Q: What does r²SCAN+rVV10 give for the iridium iodide IrI₃ in C2/m?
A: The ε$_{s}$ is 7.

Q: What does r2SCAN give for CdF$_{4}$Rb$_{2}$ in No. 139?
A: The ε$_{s}$ is 11.

Task: estimate the r²SCAN+rVV10 result for LiPtTlZr in No. 216.
Answer: ε$_{s}$ 26